First-principles data

Mg3S2Se (space group P3m1, No. 156), 3 GPa by PET-OMat-S (machine-learned potential) → V/N 23.1 Å3/atom
SnMgO2 (space group P21/m, No. 11) by PBEsol+D3(BJ) → formation energy from the elements -1.90 eV atom⁻¹
RbPbI3 (space group Pm-3m), at 2 GPa by DFT (LDA) → V/N 42.3 Å3/atom
ordered MgHf0.5Ti0.5O3 (space group Fm-3m, No. 225) by DFT-HSE06 → theoretical lowest direct bandgap 2.549 eV
LuRuB (space group P-62m, No. 189) by DFT-PBEsol → DOS within ~0.2 eV of EF 0.737 states/eV per atom
TiTaRuCo (space group P4mm, No. 99), (110) in-plane biaxial strain of +3%, no out-of-plane cell relaxation by DFT-PBE → DOS within ~0.2 eV of EF 0.663 states/eV per atom, spin polarization near the Fermi level 37.36 %, maximum spin magnetic moment on a single atom 1.390 μ_B, strain energy 33.99 meV per atom, mean in-plane stress σ∥ (positive = tensile) 11.88 GPa
NbN (space group Fm-3m) by DFT-PBE → formation energy from the elements -0.99 eV atom⁻¹; vs measured: NbN (phase not stated): formation enthalpy -59 kcal/mol (298 K)
AgCuIn4 (space group I422, No. 97), under uniaxial strain of +1% in the [001] direction by DFT-r2SCAN → average lateral strain -0.370 %